{"formula": "Sc(TeO3)F", "sg": "P2_1/m, #11", "xc": "r²SCAN", "volumetric mass density [g cm⁻³]": 4.41, "decomposition energy ΔEd (compound minus competing phases) [meV/atom]": 38, "cohesive energy [eV atom⁻¹]": 5.17}